| crystal | symmetry | case | theory | work function [eV] |
|---|---|---|---|---|
| (011)-oriented Zr3AlN surface | Cmcm, orthorhombic | - | r²SCAN+rVV10 | 3.72 |
| (170)-oriented V6Si5 surface | Ibam, orthorhombic | - | r2SCAN meta-GGA | 4.35 |
| TiAlGe | Cmcm | (151) surface | r2SCAN meta-GGA | 3.99 |
| (100)-oriented CaNiGe2 surface | Cmcm, orthorhombic | non-spin-polarized | DFT (PBEsol) | 3.79 |
| NbV3C2 | Imma | (110) surface | r²SCAN+rVV10 | 4.59 |
| (101)-oriented Ti6Ge5 surface | Ibam, orthorhombic | - | r2SCAN meta-GGA | 4.09 |
| (210)-oriented ThMoSn2 surface | Pnma, orthorhombic | - | r²SCAN+rVV10 | 4.13 |
| V6MnGa | R-3m | (11-26) surface | r2SCAN meta-GGA | 3.79 |
| (0001)-oriented CaCuSb surface | P63/mmc, hexagonal | - | r2SCAN meta-GGA | 1.39 |
| Ta8Mn | I4/mmm | (100) surface | r2SCAN meta-GGA | 3.83 |
| (116)-oriented TiGa2 surface | I41/amd, tetragonal | - | r2SCAN meta-GGA | 4.43 |
| (010)-oriented Zr3C2N surface | Immm, orthorhombic | - | r2SCAN meta-GGA | 3.08 |
| (011)-oriented NaCdGe surface | P21/c, monoclinic | - | r2SCAN meta-GGA | 2.73 |
| (116)-oriented MnPd7P2 surface | I4/mmm, tetragonal | - | r2SCAN meta-GGA | 4.81 |
| (10-13)-oriented Zr3Tc2Tl surface | P-3m1, trigonal | - | r2SCAN meta-GGA | 4.09 |
| (11-20)-oriented CaNi4B surface | P6/mmm, hexagonal | non-spin-polarized | DFT (PBEsol) | 3.98 |